{"formula": "C", "sg": "Fd-3m", "case": "Ge on C's site next to interstitial C, charge -1, spin 1/2, about Cs symmetry, nucleus: C with 4 C at 1.44 to 1.58 Å, 2.22 Å from the atom with the most spin, mean of 2 alike", "xc": "r2SCAN on HSE06 geometries", "remark": "in a test radical the isotropic part was over 25% off the all-electron value", "¹³C Fermi contact term a [MHz]": 72.0, "anisotropic ¹³C HFC A_aniso (A∥ = A_iso + 2A_aniso) [MHz]": 5.47}
{"formula": "4H-SiC", "sg": "P63mc", "case": "pair made of a Mg atom occupying a Si lattice site and a N atom occupying a C lattice site, 4H polytype, charge 0, spin 1/2, on the hexagonal site of C and the quasi-cubic site of Si, about C1 symmetry, nucleus: C with 4 Si at 1.88 to 1.90 Å, 2.88 Å from the atom with the most spin, the higher in isotropic coupling's size of 2 such", "xc": "HSE06", "¹³C Fermi contact term a [MHz]": 13.3, "anisotropic ¹³C HFC A_aniso (A∥ = A_iso + 2A_aniso) [MHz]": 6.74, "spin density integrated over the atom's Voronoi cell [electrons]": 0.060, "s-projected spin magnetization within the atom's PAW sphere [electrons]": 0.003, "p contribution to the site's PAW-sphere spin magnetisation [electrons]": 0.036}